{"compound": "RaSrSiS4", "space_group": "P21/m", "method": "r2SCAN+rVV10", "electron effective mass along a direction 6° from [001] [m0]": 0.55, "effective electron mass at 6° to the a* axis [m0]": 1.2, "electron effective mass along b [m0]": 2.1}
{"compound": "Ba3GeO5", "space_group": "I4/mcm", "method": "r2SCAN", "me* in the ab plane [m0]": 0.50, "me*[001] [m0]": 0.42}